DFT results

## the gas-phase dissociative electron attachment e⁻ + RuOI → RuO⁻ + I
B2GP-PLYP-D3(BJ)//ωB97X-D3(BJ) results
remark: not checked against measurements; a ground state's spin is unsure; spin-contaminated
reaction threshold energy from thermochemistry at 0 K: 1.40 eV

## gas-phase oxidative addition WCp2 + H2 → WH2Cp2
PBE0-D3(BJ)//ωB97X-D3(BJ) results
remark: the same calculation in ωB97M-V missed its lab check on activation energies; strong spin-orbit coupling is left out
activation enthalpy at 298 K relative to the separated reactants on the triplet surface: 63.0 kJ/mol